| compound | space group | theory | remark | E_mix (ref. Ta3Nb2C5 and Ta3Nb2Si5, both Immm) [meV per atom] |
|---|---|---|---|---|
| Ta3Nb2Si3C2 | Imm2 | optB88-vdW | doubtful: the cell and its end members may not have kept one structure | 175.5 |